DFT results

Formula; Symmetry; Case; Functional; Remark; Enthalpy of formation [eV/atom]
SnPtS4 (tin platinum sulfide); -; two-dimensional crystal; DFT-r2SCAN; doubtful: it includes the strain energy of another functional's geometry; -0.50
PbSi5Ge6; P3m1; -; DFT-PBEsol; doubtful: it includes the strain energy of another functional's geometry; 0.13
Sr2Ir2O5 (strontium iridium oxide); P4/mmm; -; LAK; doubtful: it includes the strain energy of another functional's geometry; -1.75
Re2OsB2 (rhenium osmium boride); P4/mbm; -; DFT (LDA); doubtful: it includes the strain energy of another functional's geometry; -0.06